| Crystal | Space group | Method | Remark | Result |
|---|---|---|---|---|
| Ti3Rh2IrGa3 | P-62m | r2SCAN | - | μ_0M_s 0.045 T; spin polarization of the density of states at the Fermi level 8 % |
| Pb3 Th5 | P63/mcm | r2SCAN | - | bulk modulus K 74 GPa |
| Pd4 Sn3 Sr2 Y1 | P-4m2 | r2SCAN | - | volume 24 Å^3/atom |
| RuV3S6 | P6322 | r2SCAN | - | number of electrons in occupied 4d states per Ru atom 7.0; occupied Ru 4d band centre relative to EF -3.04 eV; number of electrons in occupied 3d states per V atom 3.9; occupied V 3d band centre relative to EF -2.74 eV; number of electrons in occupied 3p states per S atom 4.4; occupied S 3p band centre relative to EF -4.52 eV |
| Au1 La4 Pd12 | Im-3m | r2SCAN | - | ε″ (interband, 3 eV) 20; ε″ (interband, 5 eV) 9.8 |
| CrPS3 | Pnma | r2SCAN+rVV10 | - | band gap pressure coefficient -20.0 meV/GPa; computed dE_g/d ln V 0.45 eV; computed rate of change of the minimum vertical gap with the natural logarithm of volume 0.34 eV; volume dependence of the magnetic moment, ∂ln m/∂ln V 0.13; bulk modulus 22.6 GPa |
| Ba1 Bi2 Sn6 | C2/m | r2SCAN+rVV10 | - | electric field gradient (EFG) Vzz at barium nuclei 6.36 ×10²¹ V/m²; asymmetry parameter η of the Ba EFG tensor 0.13; Ba NQCC (absolute value) 36.3 MHz; highest-frequency Ba NQR line 18.2 MHz; electric field gradient (EFG) Vzz at bismuth nuclei -33.2 ×10²¹ V/m²; asymmetry parameter η of the Bi EFG tensor 0.71 |
| Cs1 Ga1 K4 O4 | Pbca | r2SCAN | - | electric field gradient (EFG) Vzz at cesium nuclei -16.9 ×10²¹ V/m²; asymmetry parameter η of the Cs EFG tensor 0.84; Cs NQCC (absolute value) 1.40 MHz; highest-frequency Cs NQR line 0.278 MHz; electric field gradient (EFG) Vzz at gallium nuclei 0.56 ×10²¹ V/m²; asymmetry parameter η of the Ga EFG tensor 0.82 |
| Ga7 Sn1 Sr2 | P-4m2 | r2SCAN | - | density of states at the Fermi level 0.25 per eV per atom |
| Mg3ZrIn4 | I4/mmm | r2SCAN | - | small-sphere absorption in water over the 400–700 nm range 10 μm²/μm³; small-sphere absorption in water over the 700–1350 nm range 3.8 μm²/μm³ |
| Mo3 Ta4 Ti4 | C2/m | r2SCAN | - | C46 -6.4 GPa |
| Sc2NiZn3 | R-3m | r2SCAN | - | NN Zn–Zn separation 2.55 Å; closest Ni–Zn contact distance 2.56 Å; closest Sc–Ni contact distance 2.98 Å |
| Er2Al3Si2 | C2/m | r2SCAN | - | mean atoms-in-molecules (AIM) basin volume for Er 16.1 Å³; mean atoms-in-molecules (AIM) basin volume for Al 15.9 Å³; mean atoms-in-molecules (AIM) basin volume for Si 24.9 Å³ |
| PaCu4Ag | F-43m | HSE06 | - | computed lowest direct bandgap 0.80 eV; computed Eg^SOC 0.48 eV; computed smallest same-k valence-to-conduction gap with SOC 0.56 eV |
| Pr6 S17 Si4 | P-1 | r2SCAN shifted to the HSE06 gap | 4f levels left out | direct-transition absorption onset at α = 1 × 10⁴ cm⁻¹ 3.60 eV; computed offset of the absorption onset above the band gap 0.13 eV; direct-transition absorption onset at α = 10 × 10⁴ cm⁻¹ 4.00 eV; absorption coefficient at 589 nm from direct transitions 0.00 per μm; theoretical maximum power conversion efficiency of a 0.5 μm thick solar cell from direct absorption 0.9 % |
| SrBiUO2 | I4mm | r2SCAN | - | μ_0M_s 0.20 T; spin polarization of the density of states at the Fermi level 52 % |